Simulation summary

According to RPBE on r2SCAN+rVV10 geometries, a zero-bias junction of FE Hf0.5Zr0.5O2(001) (Pca2_1) with N-terminated MoN(0001) on both sides (monodomain ordered-alloy ferroelectric 8 cation layers thick, NiAs-type MoN constrained to its in-plane lattice, abrupt interfaces, polarization with respect to Fm-3m fluorite) (remark: the same calculation in HSE06 missed its lab check; the electrode is strained by up to 8.1%; an electrode reconstructed) has a hole Schottky barrier height with polarization pointing toward the interface of 1.27 eV.